Simulation summary

rhombohedral WGa12Al6 (R-3, no. 148) / r2SCAN / field gradient Vzz (W) 14.2 ×10²¹ V/m² / field gradient's asymmetry (W) 0.00 / field gradient Vzz (Al) -2.08 ×10²¹ V/m² / field gradient's asymmetry (Al) 0.07 / quadrupole coupling size (Al) 7.36 MHz / highest NQR line (Al) 2.20 MHz
L10 Ni2FeGa (I4/mmm, no. 139) / r2SCAN / field gradient Vzz (Ni) -0.75 ×10²¹ V/m² / field gradient's asymmetry (Ni) 0.00 / quadrupole coupling size (Ni) 2.92 MHz / highest NQR line (Ni) 1.46 MHz / field gradient Vzz (Fe) -0.87 ×10²¹ V/m² / field gradient's asymmetry (Fe) 0.00
monoclinic Y5Ru2O12 (C2/m, no. 12) / r2SCAN / field gradient Vzz (Ru) -18.2 ×10²¹ V/m² / field gradient's asymmetry (Ru) 0.68 / quadrupole coupling size (Ru) 203 MHz / highest NQR line (Ru) 56.5 MHz
tetragonal SrAu3Ge (P4/nmm, no. 129) / r2SCAN / field gradient Vzz (Sr) 1.30 ×10²¹ V/m² / field gradient's asymmetry (Sr) 0.00 / quadrupole coupling size (Sr) 9.59 MHz / highest NQR line (Sr) 1.60 MHz / field gradient Vzz (Ge) 3.37 ×10²¹ V/m² / field gradient's asymmetry (Ge) 0.00
monoclinic Ba3Ga2 (C2/c, no. 15) / r2SCAN / field gradient Vzz (Ga) -4.75 ×10²¹ V/m² / field gradient's asymmetry (Ga) 0.13 / quadrupole coupling size (Ga) 19.6 MHz / highest NQR line (Ga) 9.85 MHz
orthorhombic ordered Hg0.5Cd0.5S (Pna2_1, no. 33) / r2SCAN+rVV10 / field gradient Vzz (Cd) -0.35 ×10²¹ V/m² / field gradient's asymmetry (Cd) 0.91
La3NiPt2Sn3 (P-62m) / r2SCAN / field gradient Vzz (La) -4.83 ×10²¹ V/m² / field gradient's asymmetry (La) 0.49 / quadrupole coupling size (La) 24.0 MHz / highest NQR line (La) 5.02 MHz / field gradient Vzz (Ni) 2.82 ×10²¹ V/m² / field gradient's asymmetry (Ni) 0.00
orthorhombic Li4Ra3P4 (Immm, no. 71) / r2SCAN / field gradient Vzz (Li) 0.161 ×10²¹ V/m² / field gradient's asymmetry (Li) 0.11 / quadrupole coupling size (Li) 0.156 MHz / highest NQR line (Li) 0.078 MHz
LaAg3Si2 (C2/m) / r2SCAN / field gradient Vzz (La) 0.88 ×10²¹ V/m² / field gradient's asymmetry (La) 0.02 / quadrupole coupling size (La) 4.38 MHz / highest NQR line (La) 0.939 MHz
trigonal Ca3Be2TiSi2As6O20 (P-3c1, no. 165) / r2SCAN / field gradient Vzz (Ca) 1.52 ×10²¹ V/m² / field gradient's asymmetry (Ca) 0.39 / quadrupole coupling size (Ca) 1.50 MHz / highest NQR line (Ca) 0.317 MHz / field gradient Vzz (Be) -0.093 ×10²¹ V/m² / field gradient's asymmetry (Be) 0.00
BaSrGaSi (Amm2) / r2SCAN / field gradient Vzz (Ba) 2.93 ×10²¹ V/m² / field gradient's asymmetry (Ba) 0.25 / quadrupole coupling size (Ba) 16.7 MHz / highest NQR line (Ba) 8.46 MHz / field gradient Vzz (Sr) -3.10 ×10²¹ V/m² / field gradient's asymmetry (Sr) 0.57
monoclinic ScPt6Cu5 (P2/m, no. 10) / r2SCAN / field gradient Vzz (Sc) -1.95 ×10²¹ V/m² / field gradient's asymmetry (Sc) 0.01 / quadrupole coupling size (Sc) 10.4 MHz / highest NQR line (Sc) 2.23 MHz
tetragonal Au3ZnSb2 (I4/mmm, no. 139) / r2SCAN / field gradient Vzz (Zn) -3.50 ×10²¹ V/m² / field gradient's asymmetry (Zn) 0.00 / quadrupole coupling size (Zn) 10.3 MHz / highest NQR line (Zn) 3.09 MHz / field gradient Vzz (Sb) -4.10 ×10²¹ V/m² / field gradient's asymmetry (Sb) 0.00
ZrGe2 (Fddd) / r2SCAN / field gradient Vzz (Zr) -3.30 ×10²¹ V/m² / field gradient's asymmetry (Zr) 0.41 / quadrupole coupling size (Zr) 14.1 MHz / highest NQR line (Zr) 4.09 MHz / field gradient Vzz (Ge) -12.0 ×10²¹ V/m² / field gradient's asymmetry (Ge) 0.42
orthorhombic Ba8Ag2Au3 (Cmmm, no. 65) / r2SCAN / field gradient Vzz (Ag) 1.86 ×10²¹ V/m² / field gradient's asymmetry (Ag) 0.99
trigonal BiFeIrO6 (P-31c, no. 163) / r2SCAN+U / field gradient Vzz (Bi) 19.8 ×10²¹ V/m² / field gradient's asymmetry (Bi) 0.00 / quadrupole coupling size (Bi) 202 MHz / highest NQR line (Bi) 33.7 MHz / field gradient Vzz (Fe) 0.85 ×10²¹ V/m² / field gradient's asymmetry (Fe) 0.00
monoclinic SrPdGeO5 (C2/c, no. 15) / r2SCAN / field gradient Vzz (Sr) 12.8 ×10²¹ V/m² / field gradient's asymmetry (Sr) 0.18 / quadrupole coupling size (Sr) 94.7 MHz / highest NQR line (Sr) 15.7 MHz / field gradient Vzz (Ge) 2.62 ×10²¹ V/m² / field gradient's asymmetry (Ge) 0.10
orthorhombic MgPt3 (Cmmm, no. 65) / r2SCAN / field gradient Vzz (Mg) 0.70 ×10²¹ V/m² / field gradient's asymmetry (Mg) 0.44 / quadrupole coupling size (Mg) 3.35 MHz / highest NQR line (Mg) 0.970 MHz
tetragonal Y2IrPd (P4/mmm, no. 123) / r2SCAN / field gradient Vzz (Y) -0.74 ×10²¹ V/m² / field gradient's asymmetry (Y) 0.00 / field gradient Vzz (Pd) -1.28 ×10²¹ V/m² / field gradient's asymmetry (Pd) 0.00 / quadrupole coupling size (Pd) 20.4 MHz / highest NQR line (Pd) 6.13 MHz
Cs2LiCuCl4 (Fddd) / r2SCAN+rVV10 / field gradient Vzz (Cs) -4.46 ×10²¹ V/m² / field gradient's asymmetry (Cs) 0.95 / quadrupole coupling size (Cs) 0.370 MHz / highest NQR line (Cs) 0.072 MHz / field gradient Vzz (Li) -0.008 ×10²¹ V/m² / field gradient's asymmetry (Li) 0.29
V2Se3S (Pm) / r2SCAN+rVV10 / field gradient Vzz (S) -2.18 ×10²¹ V/m² / field gradient's asymmetry (S) 0.09 / quadrupole coupling size (S) 3.65 MHz / highest NQR line (S) 1.83 MHz
cubic Au4InBi (F-43m, no. 216) / r2SCAN / field gradient Vzz (In) 0.00 ×10²¹ V/m² / field gradient Vzz (Bi) 0.00 ×10²¹ V/m²
hexagonal ZrSbH (P-6m2, no. 187) / r2SCAN / field gradient Vzz (Zr) -0.28 ×10²¹ V/m² / field gradient's asymmetry (Zr) 0.00 / quadrupole coupling size (Zr) 1.21 MHz / highest NQR line (Zr) 0.364 MHz / field gradient Vzz (Sb) 0.82 ×10²¹ V/m² / field gradient's asymmetry (Sb) 0.00
CaMg14Sb (Amm2) / r2SCAN / field gradient Vzz (Ca) 0.68 ×10²¹ V/m² / field gradient's asymmetry (Ca) 0.18 / quadrupole coupling size (Ca) 0.670 MHz / highest NQR line (Ca) 0.143 MHz / field gradient Vzz (Sb) -17.7 ×10²¹ V/m² / field gradient's asymmetry (Sb) 0.82